Computed values

We ran r²SCAN on Hf2In5 (P4/mbm) and found that its electronic density of states near the Fermi level (within about 0.4 eV) is 0.479 states/eV per atom.

When a neutral missing molybdenum atom (next to 6 Mo and 2 W) in Mo<sub>3</sub>W<sub>5</sub> (#25) (32-site supercell) is calculated with BEEF-vdW, the electronic density of states near the Fermi level (within about 0.4 eV) is 0.565 states/eV per atom.

We ran r²SCAN on a neutral missing titanium atom in Pt<sub>2</sub>Ta<sub>5</sub>Ti (#115) (32-site supercell) and found that its electronic density of states near the Fermi level (within about 0.4 eV) is 0.709 states/eV per atom.

When a substitutional cadmium impurity at the zinc site (next to 3 In and 6 La) in InLaZn (#157) (site fraction 1/9) is calculated with r²SCAN+D3(BJ)-ATM, the electronic density of states near the Fermi level (within about 0.4 eV) is 0.623 states/eV per atom.

When V3B3C (Cmcm) is calculated with HSE, the electronic density of states near the Fermi level (within about 0.4 eV) is 0.299 states/eV per atom.

We ran r²SCAN on Bi substituting for Si in Sr3Pd7Si2 (C2/m) (1 in 6) and found that its electronic density of states near the Fermi level (within about 0.4 eV) is 0.373 states/eV per atom.

When a neutral missing strontium atom in Ag<sub>2</sub>Al<sub>5</sub>Sr (#71) (32-site supercell) is calculated with r²SCAN, the electronic density of states near the Fermi level (within about 0.4 eV) is 0.281 states/eV per atom.

We ran r²SCAN on BiHf<sub>9</sub>Si<sub>5</sub> (#12) (pair in the far arrangement) and found that its electronic density of states near the Fermi level (within about 0.4 eV) is 0.562 states/eV per atom and its pair binding energy (negative = bound) is -0.119 eV.

We ran r²SCAN+SOC on a substitutional boron impurity at the carbon site in CN<sub>2</sub>O<sub>2</sub>Yb<sub>2</sub> (#164) (site fraction 1/4) and found that its electronic density of states near the Fermi level (within about 0.4 eV) is 2.419 states/eV per atom.

We ran GGA-PBEsol on a substitutional lead impurity at the arsenic site in AsHfPTi (#164) (site fraction 1/8) and found that its electronic density of states near the Fermi level (within about 0.4 eV) is 0.378 states/eV per atom.

We ran HSEsol on a neutral Te-on-S antisite (site 3 of 3) in Mo3ReS6Te2 (Pmm2) (24-atom cell) and found that its electronic density of states near the Fermi level (within about 0.4 eV) is 0.168 states/eV per atom.

When GeNiSn<sub>2</sub>Sr (#107) is calculated with HSE03, the electronic density of states near the Fermi level (within about 0.4 eV) is 0.280 states/eV per atom.

We ran BEEF-vdW on a substitutional cadmium impurity at the indium site (site 4 of 4) in Ca<sub>2</sub>In<sub>9</sub>La (#123) (site fraction 1/18) and found that its electronic density of states near the Fermi level (within about 0.4 eV) is 0.519 states/eV per atom.

We ran r²SCAN on Zr3Nb2Sn3 (P63/mcm) and found that its electronic density of states near the Fermi level (within about 0.4 eV) is 0.641 states/eV per atom.

We ran HSE on a substitutional iridium impurity at the copper site in triclinic cupric tungstate (site fraction 1/4) (remark: not the ground state) and found that its electronic density of states near the Fermi level (within about 0.4 eV) is 0.015 states/eV per atom, its total magnetization of the cell is 2 μ_B and its maximum local spin moment is 0.794 μ_B.

We ran rev-vdW-DF2 on a substitutional tellurium impurity at the antimony site (next to 1 Mo, 1 P and 2 W) in MoP<sub>2</sub>Sb<sub>2</sub>W (#8) (25% Te doping) and found that its electronic density of states near the Fermi level (within about 0.4 eV) is 0.377 states/eV per atom.

When In<sub>2</sub>MnO<sub>6</sub>Sn (#148) is calculated with r²SCAN (remark: not the ground state), the electronic density of states near the Fermi level (within about 0.4 eV) is 0.135 states/eV per atom, the spin polarization near the Fermi level is 98.73 % and the maximum local spin moment is 4.405 μ_B.

When GeMg<sub>2</sub>Rh<sub>4</sub>Sn (#123) is calculated with GGA-PBEsol, the electronic density of states near the Fermi level (within about 0.4 eV) is 0.397 states/eV per atom.

When AlIrTaTc (#216) is calculated with AM05, the electronic density of states near the Fermi level (within about 0.4 eV) is 0.087 states/eV per atom.

We ran BEEF-vdW on a neutral Mo vacancy (next to 4 Al, 2 Cu and 8 Mo) in Mo5CuAl2 (P-4m2) (32-atom cell) and found that its electronic density of states near the Fermi level (within about 0.4 eV) is 0.655 states/eV per atom.

When a substitutional antimony impurity at the silicon site in Co<sub>3</sub>SiTa<sub>2</sub> (#194) (site fraction 1/6) is calculated with OFR2, the electronic density of states near the Fermi level (within about 0.4 eV) is 0.995 states/eV per atom.

We ran HSEsol on the neutral selenium self-interstitial in NaSe<sub>8</sub>Ti<sub>5</sub> (#12) (28-site supercell) and found that its electronic density of states near the Fermi level (within about 0.4 eV) is 0.374 states/eV per atom.

We ran optB86b-vdW on Al<sub>3</sub>Cu<sub>2</sub>Rh (#123) and found that its electronic density of states near the Fermi level (within about 0.4 eV) is 0.330 states/eV per atom.

We ran r²SCAN+rVV10+SOC on Bi substituting for Ta in Zr3TaS8 (R-3m) (1 in 4) and found that its electronic density of states near the Fermi level (within about 0.4 eV) is 0.251 states/eV per atom.

We ran rev-vdW-DF2 on Au substituting for Ti in 1T-TiSe2 (P-3m1) (1 in 9) and found that its electronic density of states near the Fermi level (within about 0.4 eV) is 0.432 states/eV per atom.

When a substitutional nickel impurity at the zinc site (site 1 of 4) in NbTi<sub>3</sub>Zn<sub>8</sub> (#156) (site fraction 1/24) is calculated with r²SCAN+rVV10, the electronic density of states near the Fermi level (within about 0.4 eV) is 0.562 states/eV per atom, the spin polarization near the Fermi level is -17.16 %, the total magnetization of the cell is 13.72 μ_B and the maximum local spin moment is 1.187 μ_B.

We ran rVV10 on a substitutional calcium impurity at the tantalum site (site 1 of 2) in 4Hb-tantalum disulphide (site fraction 1/12) and found that its electronic density of states near the Fermi level (within about 0.4 eV) is 0.486 states/eV per atom.

When CoFe<sub>3</sub>Ni<sub>6</sub>Pd<sub>2</sub> (#6) is calculated with r²SCAN, the electronic density of states near the Fermi level (within about 0.4 eV) is 0.564 states/eV per atom, the spin polarization near the Fermi level is -50.23 % and the maximum local spin moment is 3.285 μ_B.

When the neutral oxygen self-interstitial in CoO<sub>8</sub>Sr<sub>4</sub>Ti (#65) (28-site supercell) is calculated with GGA-PBEsol, the electronic density of states near the Fermi level (within about 0.4 eV) is 0.331 states/eV per atom, the spin polarization near the Fermi level is -60.31 % and the maximum local spin moment is 0.695 μ_B.

We ran HISS on a neutral Nb-on-Ti antisite (site 2 of 3) in NbTi5C6 (P2/m) (24-atom cell) and found that its electronic density of states near the Fermi level (within about 0.4 eV) is 0.164 states/eV per atom.

We ran HISS on Ge<sub>6</sub>Si<sub>5</sub>Sn<sub>5</sub> (#156) and found that its electronic density of states near the Fermi level (within about 0.4 eV) is 0.071 states/eV per atom.

We ran r²SCAN+D3(BJ)-ATM on AlTi<sub>7</sub> (#225) and found that its electronic density of states near the Fermi level (within about 0.4 eV) is 1.358 states/eV per atom.